{"formula": "monoclinic hafnia", "case": "hydrogen in an interstitial position paired with hydrogen in an interstitial position (H_i–H_i), charge +1, spin 1/2, about C1 symmetry, nucleus: Hf with 7 O at 2.05 to 2.26 Å, 5.64 Å from the atom with the most spin", "xc": "HSE06", "remark": "hardly checked against measurements for such a metal; this charge is never the stable one; the orbital term is left out, and may be large; the isotropic part lacks core polarization", "isotropic component of the ¹⁷⁷Hf hyperfine tensor [MHz]": 15.5, "axial part (A∥ − A_iso)/2 of the ¹⁷⁷Hf hyperfine tensor [MHz]": -0.39}